First-principles data

| formula | space group | case | theory | remark | result |
|---|---|---|---|---|---|
| CsFeI4 | P1 | - | HSE06 | - | total spin magnetic moment of the cell 20 μB; maximum spin magnetic moment on a single atom 3.899 μB |
| CsRb<sub>3</sub>Cd<sub>2</sub>Sn<sub>2</sub> | Pm | neutral Rb vacancy defect (site 1 of 3), 32-atom supercell | r2SCAN | doubtful: the moment doesn't fit the electron count, so bands are partly filled on this k-mesh | total spin magnetic moment of the cell 0.751 μB; maximum spin magnetic moment on a single atom 0.148 μB |
| WPt9Cu2 | P4/mmm | Fe substituting for Cu, 1 in 8 | r2SCAN | doubtful | total spin magnetic moment of the cell 5.202 μB |
| MgSnGe<sub>2</sub>O<sub>6</sub> | R3 | Bi-on-Ge substitution (site 2 of 2), 1 out of 8 | r2SCAN | doubtful: the moment doesn't fit the electron count, so bands are partly filled on this k-mesh | total spin magnetic moment of the cell 0.567 μB; maximum spin magnetic moment on a single atom 0.036 μB |
| Ca<sub>3</sub>Cu<sub>2</sub>Zn<sub>2</sub>P<sub>4</sub> | P-3m1 | Si-on-P substitution (3-fold site), 1 out of 12 | PBEsol | doubtful | total spin magnetic moment of the cell 0.218 μB; maximum spin magnetic moment on a single atom 0.021 μB |
| SrTiSi<sub>2</sub>O<sub>7</sub> | Cmcm | In-on-Ti substitution, 1 out of 4 | r2SCAN | doubtful: the cell isn't fully relaxed | total spin magnetic moment of the cell 1 μB; maximum spin magnetic moment on a single atom 0.871 μB |
| MgZnO<sub>2</sub> | C222 | neutral Zn vacancy defect (site 1 of 2), 24-atom supercell | LAK | - | total spin magnetic moment of the cell 2 μB; maximum spin magnetic moment on a single atom 0.427 μB |
| Sr<sub>3</sub>Al<sub>2</sub>Hf<sub>3</sub>O<sub>12</sub> | R3 | neutral Al vacancy defect (site 2 of 2), 40-atom supercell | r2SCAN | - | total spin magnetic moment of the cell 3 μB; maximum spin magnetic moment on a single atom 0.610 μB |
| CdFeC2O6 | R-3 | B substituting for C, 1 in 8 | rSCAN | - | total spin magnetic moment of the cell 17 μB; maximum spin magnetic moment on a single atom 3.876 μB |
| Ni | - | substitutional Sb impurity, 1 out of 27 | TM | doubtful | total spin magnetic moment of the cell 14.48 μB |
| MgO2 | Pa-3 | As substituting for Mg, 1 in 16 | M05-2X | - | total spin magnetic moment of the cell 1 μB |
| scheelite-type CaMoO<sub>4</sub> | I4<sub>1</sub>/a | Fe-on-Ca substitution, 1 out of 4 | r2SCAN+rVV10 | - | total spin magnetic moment of the cell 4 μB; maximum spin magnetic moment on a single atom 3.666 μB |
| L12 FePd3 | Pm-3m | Pb substituting for Fe, 1 in 8 | r2SCAN | doubtful | total spin magnetic moment of the cell 31.75 μB |
| CuAsO<sub>4</sub> | C2/c | neutral antisite Cu on the As sublattice, 36-atom supercell | r2SCAN | - | total spin magnetic moment of the cell 4 μB; maximum spin magnetic moment on a single atom 0.997 μB |
| AuCuGa<sub>2</sub>O<sub>4</sub> | P-6m2 | Ni-on-Cu substitution, 1 out of 4 | LDA+U | - | total spin magnetic moment of the cell 1.003 μB; maximum spin magnetic moment on a single atom 0.845 μB |
| NiSe<sub>2</sub>V<sub>2</sub>O<sub>10</sub> | P-1 | neutral O vacancy defect (site 5 of 5), 30-atom supercell | PBEsol | - | total spin magnetic moment of the cell 4 μB; maximum spin magnetic moment on a single atom 1.395 μB |